Simulation summary

SrZnO2(001) covered by cubic GaN(110) by r2SCAN+rVV10 -> work of separation 1.98 J/m², shortest distance across 1.86 Å, interface dipole 0.91 eV
junction between CdxMg1−xS (x = 0.1875) and ZnxCd1−xSe (x = 0.875), pseudomorphic on GaAs(001) by HSE06+SOC -> electron barrier from the first layer into the second -0.339 eV, hole barrier from the first layer into the second -1.411 eV, computed first layer's gap 3.889 eV, computed second layer's gap 2.139 eV
CuAlTe2(001)/MgGeAs2(001), lattice match 2 by r2SCAN+rVV10 with dielectric-dependent hybrid r2SCAN band edges (remark: not checked against measurements) -> valence offset (film less substrate) 0.50 eV, conduction offset (film less substrate) 1.05 eV
interface between Au(001) and InP(001) by hybrid DFT (HSE06) (remark: an idealized interface; the same calculation in r2SCAN failed its lab check on Si and Ge) -> electron barrier 0.46 eV, hole barrier 0.89 eV
Hf0.5Pr0.5O1.27N0.32/GaN interface by r2SCAN with hybrid band edges (remark: a learned potential made the glass; 4f levels left out) -> hole barrier -0.371 eV
SrTiO3(100) covered by YCu5(10-10) by r2SCAN+rVV10 (remark: this method failed a lab check: work of separation) -> work of separation 2.36 J/m²
Bi2MoO6(100) covered by BeTe(110) by r2SCAN+rVV10 -> work of separation 1.14 J/m², shortest distance across 1.56 Å, interface dipole 0.55 eV
InAs(100)/LaOF(100) by r2SCAN+rVV10 with HSE06 band edges -> valence offset (film less substrate) 3.22 eV, conduction offset (film less substrate) -2.88 eV
interface between Er3Si5 and diamond(111) by DFT (r2SCAN) -> interface energy 2.79 J/m²
BeSe(110) covered by FeNi3(110) by r2SCAN+rVV10 -> shortest distance across 2.28 Å, interface dipole -0.56 eV
R32 Ni3Se2(10-11) on Pnma YF3(010) by r2SCAN+rVV10 (remark: this method failed a lab check: work of separation) -> work of separation 0.39 J/m²
GeSb2Te4(0001) covered by XeF2(110) by r2SCAN+rVV10 -> work of separation 0.20 J/m², shortest distance across 3.40 Å, interface dipole -0.02 eV